First-principles data

When ZnS (β, F-43m) at ambient pressure is measured, the band gap is 3.6 eV (0 K). When 15R-ZnS (R3m) (at 3 GPa) is calculated with PBE+D3(BJ), the calculated band gap E_g is 2.37 eV.
When CoAl3 (Pm-3m) (+3% uniaxial strain along [111]) is calculated with AM05 (remark: without LO-TO splitting), the highest optical phonon frequency at Γ is 431 1/cm.
When NaLi₂CuS₂ (P6̄m2) is calculated with PET-OMat-S (machine-learned potential), the E_f is -0.74 eV/atom.
When Y₂OTe₂ (P6̄m2) is calculated with MACE-MPA-0 (machine-learned potential), the wavenumber of the lowest-lying optical phonon at the Brillouin zone centre (negative if imaginary) is 13.32 1/cm.
When Al3GaBi4 (P-43m) (-0.5% biaxial strain in the (001) plane) is calculated with PBEsol, the volume is 31.8 Å^3/atom.
When ZnSn₅O₆ (Cm) (at a pressure of 10 GPa) is calculated with LDA, the calculated band gap E_g is 0.00 eV.
As measured, Au (Fm-3m) has a shear modulus of 27 GPa (approximate value), a Young's modulus of 80 GPa (fcc, 293 K), a C11 of 192.9 GPa (fcc, single crystal, 298 K) and a C12 of 157 GPa (fcc). We ran PBE on fcc gold and found that its density of states within about 0.2 eV of the Fermi energy is 0.286 states/eV per atom, its average v_F is 13.59 10⁵ m/s, its G_Hill is 23.66 GPa, its Hill-averaged Young's modulus is 67.23 GPa, its elastic constant C11 is 155.8 GPa and its elastic constant C12 is 133.9 GPa.
We ran PET-MAD-S 1.6 (machine-learned potential) on SrAlGeH (P3m1) and found that its E_f is -0.60 eV/atom.
We ran PBEsol on A-type gadolinium sesquioxide ((0001) biaxial strain, ε = +2%) and found that its magnetic moment is 2.80 μB/atom.
We ran PET-OMat-S (machine-learned potential) on zinc-blende magnesium monosulfide and found that its longitudinal sound speed in the polycrystalline material is 6.340 km s⁻¹, its v_t (polycrystal) is 3.110 km s⁻¹ and its Θ_D (elastic) is 365.1 K.
We ran PBEsol on titanium(IV) oxide (TiO₂) (P3₂21) ((0001) biaxial strain, ε = +2.4%) (remark: doubtful: it includes the strain energy of another functional's geometry) and found that its E(ε) − E(0) is 7.869 meV per atom.
We ran EAM (force field) on Fe₂Pt₃AuNi₂ (Pmm2) and found that its volume is 13.0 Å^3/atom.
When RuNiAl₂ (P4/mmm) ((001) biaxial strain, ε = -1%) is calculated with PBEsol (remark: without LO-TO splitting), the highest optical phonon frequency at Γ is 383 1/cm.
We ran LDA on Co₂Pd (P3̄m1) ((0001) biaxial strain, ε = -0.75%) and found that its density of states within about 0.2 eV of the Fermi energy is 0.876 states/eV per atom, its average v_F is 3.739 10⁵ m/s, its spin polarisation of the electronic states near the Fermi level is -53.23 %, its largest local spin magnetic moment μ_spin is 1.670 μB, its E(ε) − E(0) is 2.129 meV per atom and its mean in-plane stress σ_∥ (positive = tensile) is -3.921 GPa.
We ran SevenNet-l3i5 (machine-learned potential) on InGaAl₂O₆ (R3) and found that its G_Hill is 91.90 GPa, its Hill-averaged Young's modulus is 238.4 GPa, its elastic constant C11 is 355.8 GPa, its elastic constant C12 is 161.9 GPa, its elastic constant C13 is 106.7 GPa and its elastic constant C33 is 315.1 GPa.
In experiments on K2CO3 (P21/c), the density is 2.43 g/cm³ (298 K). We ran PBE on beta-K2CO3 (C2/c) and found that its a is 5.693 Å, its length of lattice vector b is 10.12 Å, its unit cell dimension c is 6.986 Å, its volumetric mass density is 2.312 g/cc, its average nearest-neighbor distance is 1.796 Å and its β (conventional cell) is 99.42 deg.
When KNbH3 (Pm-3m) (+2% biaxial strain in the (111) plane) is calculated with PBEsol, the volume is 12.4 Å^3/atom.
We ran r2SCAN on Li₂In₂SeS₃ (C2) and found that its v_t (polycrystal) is 2.162 km s⁻¹ and its Θ_D (elastic) is 250.7 K.
When lead scandium tantalum oxide (Pb₂ScTaO₆) (P4/mmm) is calculated with LDA, the volume is 13.0 Å^3/atom.
We ran PBE on a two-dimensional crystal of PtZrTiS₆ (cell parameters taken from HfZrTiS₆) and found that its valence band maximum below the vacuum level is 6.37 eV.
We ran PBEsol+D3(BJ) on Cu₂InGaO₄ (P2/m) (under uniaxial strain of -1% in the [100] direction) and found that its electron band mass is 0.49 m_e.
We ran vdW-DF on ZrWAg2S4 (P3m1) (at 0.5 GPa) and found that its volume is 20.3 Å^3/atom.
When AlSi₂NbO₈ (I4̄m2) is calculated with PBE, the volumetric mass density is 4.231 g/cc, the average nearest-neighbor distance is 1.694 Å, the a is 6.295 Å, the unit cell dimension c is 6.021 Å and the average Al-site bond length (8 nearest neighbors) is 2.125 Å.
We ran PET-OMAD-S+D3(BJ) (machine-learned potential) on ZrPtS₄ (P2/m) and found that its wavenumber of the lowest-lying optical phonon at the Brillouin zone centre (negative if imaginary) is -92.96 1/cm.